| compound | system | theory | remark | mean Born effective charge of Hf along a [e] | mean Born effective charge of Hf along b [e] | mean Born effective charge of Hf along c [e] | mean Born effective charge of O along a [e] | mean Born effective charge of O along b [e] | mean Born effective charge of O along c [e] |
|---|---|---|---|---|---|---|---|---|---|
| perovskite SrHfO3 with 2 Bi for Sr and 1 Sr vacancy in 8 formula units | lowest arrangement found, stress-free, space group Pm, pseudocubic axes a ≤ b ≤ c | PBEsol on r2SCAN+rVV10 geometries | not checked against measurements | 5.70 | 5.63 | 5.54 | -2.85 | -2.70 | -2.75 |